DFT results

At the r²SCAN+rVV10 level, an N atom (bonded to 3 C, and to Si of the surface) of intact adsorbed NEt3 on dehydrated amorphous SiO₂ with strained, exposed Si sites and 1.4 free OH/nm² (surface coverage 0.69 nm⁻²) (remark: one small patch, and a learned potential made the glass; the surface is metastable, as it has a lower form) shows a shortest bond length N-C of 1.52 Å, a longest bond length N-C of 1.53 Å, a bond length N-Si (to the surface) of 1.96 Å and a height above the adsorbate-free surface's top heavy atom of 0.4 Å.